Calculated properties

a mean-field microkinetic model on RPBE//rev-vdW-DF2 (worse than guessing on published processes) run on thermal ALD of NiSi on Ni/Si-terminated NiSi(010) (axes b < a < c) from NiCp(NO), then Si2Cl6, then H2, doses: 10 Pa for 2 s then 100 Pa for 10 s then 100 Pa for 10 s, with 5 s purges (remark: this model missed its lab check; growth from the precursor alone may be false; the model has no sink for the precursor's carbon, so any that stays limits growth; saturation is unsure, as dense layers rebuild the surface; no growth of NiSi, with solid Si3N4 favoured; that may be false, as this functional puts deposition too far uphill) finished: net Ni deposition per ALD cycle at 100 °C = 0.00 atoms/nm², net Si deposition per ALD cycle at 100 °C = 0.00 atoms/nm²
a mean-field microkinetic model on r²SCAN+rVV10//rev-vdW-DF2 (worse than guessing on published processes) run on thermal ALD of nickel films on Ni(111) from NiCl2, with H2O as the second reactant, doses: 10 Pa for 2 s then 100 Pa for 10 s, with 5 s purges (remark: this model missed its lab check; growth may be false or begin too cold, as the functionals may put it too far downhill; no growth of Ni, with solid NiO favoured) finished: net Ni deposition per ALD cycle at 300 °C = 0.0096 atoms/nm²